Calculated properties

freestanding HfO2 membrane with (101) faces and 6 cation layers, derived from the tetragonal P42/nmc polymorph, In one cation layer below the outermost, 2 In-for-Hf substitution and 1 missing O per 45 Å² cell, nothing adsorbed, axes of the 3.6 × 3.6 × 5.2 Å cell; LDA on r²SCAN+rVV10 geometries (remark: the same calculation in r2SCAN+rVV10 missed its lab check; the doped film is only metastable; the doped film is only metastable with the dopants in the middle; includes a rearrangement of a face with the dopants in the middle); segregation energy from the film's middle (negative if favorable) -0.409 eV per In
(10-10)-cut slab of B4 (wurtzite, P63mc) ZnO with 6 cationic layers and vacuum on both sides, (2×1) slab cell, clean, 1 In-for-Zn and 1 N-for-O substitutions per 34 Å² surface unit cell, dopants in the surface cation plane; r²SCAN+rVV10 (remark: this method missed its lab check); segregation energy from the film's middle (negative if favorable) -0.521 eV per In